DFT results

Within rev-vdW-DF2, the reaction Ru(CH2CHCH2)2* → Ru(CH2CHCH2)(CH2CHCH)* + H* on Ru(0001) is found to have a magnitude of the transition state's imaginary frequency (rigid slab) of 813 cm-1, a net Bader charge on the adsorbate in the transition state of -0.69 e and a zero-point correction to the forward barrier of -0.14 eV.